First-principles data

compound; case; method; remark; result
clean Ge(001)-2×1, strained by −3.0% in its plane; neutral Sb atom on Ge's site, 1.20 nm² cell; rev-vdW-DF2//r²SCAN+rVV10; "r2SCAN+rVV10 missed its lab check; its electronic state is in doubt; the reference has a trapped carrier, so it depends on that one's depth"; "segregation energy from layer 9 to layer 2, negative if favorable -1.08 eV; segregation energy to the 3rd atomic layer from the 9th, between the dimer rows (negative = energetically favored) -0.39 eV; E(layer 3, under a dimer row) − E(layer 9) -0.45 eV; segregation energy to the 4th atomic layer from the 9th, between the dimer rows (negative = energetically favored) -0.34 eV; ΔE_seg (L9 → L4, sub-dimer-row site), <0 favourable -0.29 eV; segregation energy from the ninth to the sixth atomic layer, negative if favourable -0.18 eV"
bromine-terminated Si(001)-2×1 surface; neutral S atom on Si's site, periodic surface cell, 2.36 nm²; RPBE//r²SCAN+rVV10; "r2SCAN+rVV10 missed its lab check; the dopant has lost some of that site's bonds"; segregation energy from layer 9 to layer 2, negative if favorable -0.19 eV
clean Si(001)-2×1 at an in-plane strain of +1.5%; neutral In atom on Si's site, periodic surface cell, 2.44 nm²; rev-vdW-DF2//r²SCAN+rVV10; "r2SCAN+rVV10 missed its lab check; a bare dimer is flat rather than buckled in some state; includes a rearrangement of the surface; may include the trapping of the dopant's carrier; on this stretched face a flat dimer may be lower"; "segregation energy from layer 9 to layer 2, negative if favorable -0.89 eV; E(layer 3, under a dimer row) − E(layer 9) -0.86 eV; ΔE_seg (L9 → L4, sub-dimer-row site), <0 favourable -0.81 eV"